We ran PBEsol on Ga3Al4P2As5 (space group Cm) (-2% biaxial strain in the (010) plane) and found that its a-axis length is 16.94 Å, its b is 4.020 Å, its unit-cell parameter c is 9.520 Å, its density is 4.163 g/cm^3, its average nearest-neighbor distance is 2.385 Å and its shortest As nearest-neighbour distance is 2.413 Å.

We ran r²SCAN on Li2MnN2 (space group P-3m1) and found that its a-axis length is 3.000 Å, its unit-cell parameter c is 5.303 Å, its density is 3.891 g/cm^3, its average nearest-neighbor distance is 1.944 Å, its shortest Li nearest-neighbour distance is 1.921 Å and its largest Li–ligand distance in the first coordination shell is 1.921 Å.